| formula | space group | system | method | result |
|---|---|---|---|---|
| 2H-SiC | P63mc | +4.5% shear strain between [11-20] and [1-100] | PET-OMAD-S (machine-learned potential) | ΔE vs. the undeformed cell 12.14 meV atom⁻¹; τ_shear 8.313 GPa |
| CdHg₂Zn₂Se₅ | I-4m2, No. 119 | (001) biaxial strain, ε∥ = +2%, ε⊥ = 0 | PET-OMat-S (machine-learned potential) | ΔE vs. the undeformed cell 6.567 meV atom⁻¹; mean in-plane normal stress in the tension-positive convention 1.813 GPa |
| K₂AgSb | Cmcm, No. 63 | uniaxial strain ε = -2.25% along [100] | r2SCAN | ΔE vs. the undeformed cell 2.128 meV atom⁻¹; uniaxial stress (+ tensile, − compressive) -0.902 GPa |
| K₄GaBr₅ | I4, No. 79 | (001)-plane biaxial strain: +2% | PET-MAD-S 1.6 (machine-learned potential) | ΔE vs. the undeformed cell 3.117 meV atom⁻¹; mean in-plane normal stress in the tension-positive convention 0.661 GPa |
| β-cristobalite SiO₂ | I-42d, No. 122 | uniaxial strain ε = -2% along [110] | BKS (force field) | ΔE vs. the undeformed cell 0.823 meV atom⁻¹; uniaxial stress (+ tensile, − compressive) -0.607 GPa |
| Hf₂ZrS₆ | Cm, No. 8 | uniaxial strain ε = +1% along [100] | PET-OMAD-S (machine-learned potential) | ΔE vs. the undeformed cell 0.665 meV atom⁻¹; uniaxial stress (+ tensile, − compressive) 0.999 GPa |
| wurtzite BeO | P6₃mc, No. 186 | (10-10)-plane biaxial strain: -2% | LDA | ΔE vs. the undeformed cell 8.984 meV atom⁻¹; mean in-plane normal stress in the tension-positive convention -11.09 GPa |
| CsK₃H₄ | I4/mmm, No. 139 | (001) biaxial strain, ε∥ = +2.4%, ε⊥ = 0 | PBEsol | ΔE vs. the undeformed cell 2.743 meV atom⁻¹; mean in-plane normal stress in the tension-positive convention 0.698 GPa |
| BN | P-6m2, No. 187 | uniaxial strain ε = +0.5% along [0001] | SCAN+rVV10 | ΔE vs. the undeformed cell -0.026 meV atom⁻¹; uniaxial stress (+ tensile, − compressive) 0.198 GPa |
| In₄Al₂P₃Sb₃ | P3m1, No. 156 | uniaxial [11-20] strain of +1.6%, laterally clamped | PBEsol | ΔE vs. the undeformed cell 1.979 meV atom⁻¹; uniaxial stress (+ tensile, − compressive) 1.463 GPa |
| FrCs₄HBr₄ | I4/m, No. 87 | uniaxial [100] strain of +3%, laterally clamped | r2SCAN | ΔE vs. the undeformed cell 2.644 meV atom⁻¹; uniaxial stress (+ tensile, − compressive) 0.577 GPa |
| BaAgP | P-6m2, No. 187 | uniaxial strain ε = -1.5% along [0001] | PBEsol | ΔE vs. the undeformed cell 1.576 meV atom⁻¹; uniaxial stress (+ tensile, − compressive) -1.296 GPa |
| W₂IrNi | Pmm2, No. 25 | uniaxial strain ε = +1.5% along [100] | PET-OMat-S (machine-learned potential) | ΔE vs. the undeformed cell 3.901 meV atom⁻¹; uniaxial stress (+ tensile, − compressive) 5.619 GPa |
| sphalerite ZnTe | - | strained +3% in shear between [001] and [110] | r2SCAN+D3(BJ)-ATM | ΔE vs. the undeformed cell 2.713 meV atom⁻¹; τ_shear 1.028 GPa |
| Cu₂CdSiS₂Te₂ | C2, No. 5 | uniaxial [001] strain of +2%, laterally clamped | AM05+U | ΔE vs. the undeformed cell 2.257 meV atom⁻¹; uniaxial stress (+ tensile, − compressive) 1.636 GPa |
| BeAl₂Te₃Se | P1, No. 1 | uniaxial [100] strain of +3%, laterally clamped | r2SCAN | ΔE vs. the undeformed cell 4.764 meV atom⁻¹; uniaxial stress (+ tensile, − compressive) 1.820 GPa |